compound; space group; system; theory; vacuum work function [eV]
MoSi2-type OsAl2; -; (100)-oriented surface, 9.5 Å film; GGA-PBEsol; 4.5
orthorhombic CaIrGa4; Pmma; (001)-oriented surface, 13.8 Å film; r2SCAN+SOC; 3.3
Nb2VSi2; P4/mbm; (101) surface, 12.4 Å film; rev-vdW-DF2; 4.2
tetragonal CeRuSi3; I4mm; (100)-oriented surface, 10.4 Å film; HSE; 4.1